r²SCAN+rVV10 run on CoNb4SiTe2Se2 [Ibam] finished: ρ = 6.45 g/cm^3, E_hull (compound itself excluded from the hull) = 102 meV atom⁻¹, cohesive energy (E_coh) = 5.41 eV atom⁻¹, total density of states (TDOS) at EF = 0.16 per eV per atom
r2SCAN run on Zr2VMn3 [P63/mmc] finished: cell volume per atom = 17 A^3/atom